{"compound": "monoclinic ZrO2", "space_group": "P2_1/c, #14", "system": "silicon dopant on a zirconium site neighboring a chlorine dopant on an oxygen site, charge 0, spin 1/2, on the O site with 3 Zr at a mean 2.09 Å, about C1 symmetry, nucleus: Zr with 7 O at 2.07 to 2.27 Å, 3.18 Å from the atom with the most spin", "method": "DD-PBE0 on HSE06 geometries", "remark": "hardly checked against measurements for such a metal; this charge is never the stable one; much of the isotropic part may be the PAW potential's error; the isotropic part is numerically unsure by about 3 MHz; the orbital term is left out, and may be large; the isotropic part lacks core polarization", "isotropic hyperfine parameter a for zirconium-91 [MHz]": 33.9}
{"compound": "ordered Hf0.5Zr0.5O2", "space_group": "Pc, #7", "system": "yttrium dopant on a hafnium site neighboring a titanium dopant on a hafnium site, polar orthorhombic phase, Hf and Zr in alternate (001) planes, charge 0, spin 1/2, about C1 symmetry, nucleus: Zr with 7 O at 2.03 to 2.29 Å, 2.27 Å from the atom with the most spin", "method": "DD-PBE0 on HSE06 geometries", "remark": "hardly checked against measurements for such a metal; a lower, rearranged state exists; the isotropic part is numerically unsure by about 3 MHz; the isotropic part lacks core polarization", "isotropic hyperfine parameter a for zirconium-91 [MHz]": 4.83}